Simulation summary

Within GLLB-SC, cubic F$_6$HfMg (Fm$\bar{3}$m, cubic) (remark: doubtful) is found to have a mean electron effective mass of 2.16 electron masses. Within HSE06, monoclinic AgO$_2$Y (P2/m, monoclinic) is found to have a mean electron effective mass of 0.42 electron masses. rhombohedral Cl$_6$Rb$_3$Y (R$\bar{3}$, rhombohedral) was studied in HSE03, where its mean electron effective mass equals 0.48 electron masses. Within PBEsol+D3(BJ)+SOC, CaSrSi (F-43m) is found to have a mean electron effective mass of 0.47 electron masses. Zn2CdHgS3Se (Amm2) was studied in PBEsol, where its mean electron effective mass equals 0.08 electron masses. Within vdW-DF-cx, orthorhombic BaO$_4$SrZn$_2$ (Pmn2$_1$, orthorhombic) is found to have a mean electron effective mass of 0.31 electron masses. rhombohedral Hg$_3$Mg$_2$S$_4$Se (R3m, rhombohedral) was studied in r²SCAN, where its mean electron effective mass equals 0.09 electron masses. Within r²SCAN, ScGaO3 (Pcca) is found to have a mean electron effective mass of 0.48 electron masses. Within BEEF-vdW, monoclinic PbSe$_2$Zn (Cm, monoclinic) is found to have a mean electron effective mass of 0.65 electron masses. hexagonal FrO$_2$Y (P6$_3$/mmc, hexagonal) was studied in LDA, where its mean electron effective mass equals 0.40 electron masses. tetragonal C$_5$Si$_2$Sn (I$\bar{4}$, tetragonal) was studied in TASK, where its mean electron effective mass equals 0.53 electron masses. orthorhombic GaLuO$_3$ (Imma, orthorhombic) was studied in PBEsol, where its mean electron effective mass equals 0.37 electron masses. Ca4TeSeF4 (Cmmm) was studied in r²SCAN (remark: doubtful), where its mean electron effective mass equals 1.38 electron masses. monoclinic Ag$_2$O$_4$Rb$_2$Th (C2/m, monoclinic) was studied in r²SCAN+D3(BJ), where its mean electron effective mass equals 0.60 electron masses. orthorhombic Ga$_2$NbO$_8$Ta (Cmmm, orthorhombic) was studied in PBEsol, where its mean electron effective mass equals 0.62 electron masses. cubic F$_6$InMgTlZn (F$\bar{4}$3m, cubic) was studied in HSE06, where its mean electron effective mass equals 0.44 electron masses. Within r²SCAN, rhombohedral Be$_2$S$_2$Te$_3$Zn$_3$ (R3m, rhombohedral) is found to have a mean electron effective mass of 0.24 electron masses. triclinic BaCu$_2$S$_3$SeSn (P1, triclinic) was studied in PBEsol+D3(BJ), where its mean electron effective mass equals 0.26 electron masses. Within LDA, hexagonal CaCsF$_6$Sc (P$\bar{6}$, hexagonal) (remark: doubtful) is found to have a mean electron effective mass of 7.42 electron masses. Within BLYP, trigonal I$_6$SnTlY (P312, trigonal) is found to have a mean electron effective mass of 1.27 electron masses. Within AM05, monoclinic AlO$_4$V (P2/c, monoclinic) is found to have a mean electron effective mass of 1.76 electron masses. rhombohedral ordered MgSe$_{0.5}$Te$_{0.5}$ (R$\bar{3}$m, rhombohedral) was studied in WC, where its mean electron effective mass equals 0.23 electron masses. Within TASK, trigonal GaHNaSb (P3m1, trigonal) is found to have a mean electron effective mass of 0.26 electron masses. Within PBEsol, trigonal AgH$_6$IrK$_2$ (P$\bar{3}$m1, trigonal) is found to have a mean electron effective mass of 0.67 electron masses. Within r²SCAN, MgCdZnSe3 (R3m) is found to have a mean electron effective mass of 0.15 electron masses. rhombohedral AsB$_2$KO$_6$ (R$\bar{3}$, rhombohedral) was studied in PBEsol, where its mean electron effective mass equals 1.04 electron masses. AgSc4AlSe8 (P-42m) was studied in HSE06, where its mean electron effective mass equals 1.81 electron masses. cubic ordered Mg$_{0.25}$Zn$_{0.75}$Se (P$\bar{4}$3m, cubic) was studied in HSE06, where its mean electron effective mass equals 0.15 electron masses. Within r²SCAN, cubic AgF$_6$KRbRh (F$\bar{4}$3m, cubic) is found to have a mean electron effective mass of 1.00 electron masses. tetragonal AuLa$_2$LiO$_2$Te$_2$ (P$\bar{4}$m2, tetragonal) was studied in HSE06, where its mean electron effective mass equals 2.38 electron masses. Within PBEsol, monoclinic Pb$_2$S$_4$Si (P2$_1$/m, monoclinic) is found to have a mean electron effective mass of 0.33 electron masses. monoclinic ordered LaI$_{0.5}$Br$_{2.5}$ (Cm, monoclinic) was studied in HSE06+D3(BJ), where its mean electron effective mass equals 0.94 electron masses.